Calculated properties

crystal  method  remark  thermochemical threshold Eth(0 K) [eV]
reaction Co(PF3)3(g) + e⁻ → Co(PF3)2(g) + PF3⁺(g) + 2e⁻  PBE0-D3(BJ)//ωB97X-D3(BJ)  not checked against measurements; the double hybrid and the other functionals disagree  12.80
F atom elimination from HfHF3 upon gas-phase electron capture to leave the HfHF2⁻ anion  r2SCAN-D4//ωB97X-D3(BJ)  not checked against measurements  6.38